Computed values

We ran r2SCAN on ScCo in contact with Si (100) and found that its interfacial energy σ is -0.52 J/m². When MoSi2 in contact with Si (111), with Pd segregated at the interface is calculated with r2SCAN, the interfacial energy σ is 1.31 J/m². When Sc2Pt in contact with CdSe (0001) is calculated with r2SCAN, the interfacial energy σ is -1.39 J/m². We ran r2SCAN on ErGa3 on 4H-SiC(000-1) and found that its interfacial energy σ is 1.44 J/m². When Co2Si in contact with Si (111), with Se segregated at the interface is calculated with r2SCAN, the interfacial energy σ is 0.28 J/m². When ScB12 on 3C-SiC(001) is calculated with r2SCAN, the interfacial energy σ is 2.16 J/m². We ran r2SCAN on Pt2Si in contact with InAlP2 (110) and found that its interfacial energy σ is 0.64 J/m². We ran r2SCAN on Ca2N in contact with AlN (0001) and found that its interfacial energy σ is 1.26 J/m².